DFT results

## As₂Ga₃S₃SbZn₃ (space group Cm, monoclinic)
r²SCAN results
computed energy band gap: 1.07 eV